Simulation summary

compound; symmetry; method; remark; result
K3EuF7; Cm; HSE06 hybrid DFT; -; theoretical band gap 1.12 eV
SrY3Al8; P3m1; r2SCAN meta-GGA; -; "Y 4d orbital occupancy per atom 2.2; occupied Y 4d band centre relative to EF -1.79 eV; Al 3p orbital occupancy per atom 2.3; occupied Al 3p band centre relative to EF -2.92 eV"
Tl3Y3SnS8; R-3m; r²SCAN+rVV10 shifted to the HSE06 gap; -; "refractive index for 589 nm light polarised normal to the c axis 2.67; refractive index at 589 nm for light polarized along c 2.70"
CuAlTeS; Cc; r2SCAN meta-GGA; -; "principal component of the electric field gradient at the copper site 1.91 ×10²¹ V/m²; η of the EFG at Cu 0.83; magnitude of the Cu quadrupole coupling constant 10.2 MHz; frequency of the uppermost Cu NQR line 5.64 MHz; principal component of the electric field gradient at the aluminum site -0.53 ×10²¹ V/m²; η of the EFG at Al 0.23"
ThFe4P2; Pnnm; r2SCAN meta-GGA; -; "Th 6d orbital occupancy per atom 3.1; occupied Th 6d band centre relative to EF -3.39 eV; Th 5f orbital occupancy per atom 0.7; occupied Th 5f band centre relative to EF -2.06 eV; Fe 3d orbital occupancy per atom 6.8; occupied Fe 3d band centre relative to EF -2.61 eV"
Ca3As2; R-3c; r²SCAN+rVV10; -; energy separation ΔE to the next valence band 0.02 eV
IrPt2Cu; R-3m; r2SCAN meta-GGA; -; V/N 14.2 Å³/atom
Co2Al9; P21/c; r2SCAN meta-GGA; -; "Co 3d orbital occupancy per atom 8.1; occupied Co 3d band centre relative to EF -2.14 eV; Al 3p orbital occupancy per atom 2.1; occupied Al 3p band centre relative to EF -4.20 eV"
ZrTi2Al3; Cmmm; r2SCAN meta-GGA; metallic, and in good metals electrons carry most of the heat; "B/G 1.53; longitudinal speed of sound 6.98 km/s; vt 4.12 km/s; Debye velocity 4.57 km/s; TD 526 K; κL,min 1.3 W m-1 K-1"
Ta3SIBr6; P3m1; r²SCAN+rVV10 shifted to the HSE06 gap; -; "theoretical optical absorption onset relative to Eg 0.00 eV; direct absorption edge (α = 10 μm⁻¹) 1.84 eV; α_direct at λ = 589 nm 5.3 per μm; η_max of an ideal 0.5 μm thick solar cell (direct transitions only) 30.0 %"
Rb2LiMnH6; P-3m1; HSE06 hybrid DFT; -; theoretical minimum direct band gap 2.91 eV
Cs3Rb2PuO6; C2/m; r2SCAN meta-GGA; -; magnetic moment at the Pu site 1.21 μ_B
defect chalcopyrite CdGa2Te4; -; r²SCAN + SOC; -; "ΔSO 0.84 eV; SOC-induced valence-band spin splitting 0.00 meV; linear spin-splitting coefficient for holes 0.11 eV Å; magnitude of the conduction-band spin splitting 0.00 meV; spin-splitting coefficient α for conduction electrons 0.15 eV Å"
NiPd6Cu2; Fmmm; r2SCAN meta-GGA; -; "ωp 5.85 eV; rms band velocity at the Fermi level 5.65 ×10⁵ m/s; resistivity–mean free path product (ρλ) 9.67 ×10⁻¹⁶ Ω m²; lowest Drude plasma frequency 5.39 eV; highest plasma frequency ωp in any direction 6.15 eV; ρλ product along the best axis 8.73 ×10⁻¹⁶ Ω m²"
Ti2C; Pnma; r2SCAN meta-GGA; -; D(EF) 0.67 per eV per atom
Sc2SiSe; Cmcm; r2SCAN meta-GGA; -; "modulus of rigidity (G) 62.5 GPa; E 153 GPa; Poisson's ratio ν 0.22; mass density 4.26 g/cc; bulk modulus 92.2 GPa; universal anisotropy 0.49"
Sr2CaSnO; P4/mmm; r²SCAN+rVV10; -; "NN Ca–O separation 2.45 Å; NN Sr–O separation 2.54 Å; NN Sr–Sn separation 3.53 Å"
BaRhGa2; Cmcm; r2SCAN meta-GGA; -; "optical absorption per unit volume of a small spherical particle in water between 400 and 700 nm 27 μm²/μm³; optical absorption per unit volume of a small spherical particle in water between 700 and 1350 nm 5.9 μm²/μm³"
Rh2HfSn; Fm-3m; r2SCAN meta-GGA; elastically unstable; mass density 12.4 g/cc
YNi4Sn; F-43m; r2SCAN meta-GGA; -; "CIELAB lightness L* 78; CIELAB a* (+ red, − green) -3; color parameter b* 1; CIELAB chroma C* 4"
NaBaPS4; P21/m; r²SCAN+rVV10; -; formation energy from the elements -1.31 eV atom⁻¹
LiTlMn2Br6; C2/c; r²SCAN+U+rVV10; -; net magnetic moment μ 0.00 μB/atom
Cu2ZnAlSe4; I-42m; r2SCAN meta-GGA; -; "real part of the dielectric function at 633 nm 3.8; Im(ε) at 633 nm 1.2"
Ba2NiCuIn6; R-3m; r2SCAN meta-GGA; -; "CIELAB lightness L* 85; CIELAB a* (+ red, − green) 2; color parameter b* 4; CIELAB chroma C* 5"